Simulation summary

HfSe3 on MoS2 by r2SCAN+rVV10 with HSE06 band edges → Ec(HfSe3) - Ec(MoS2) -0.501 eV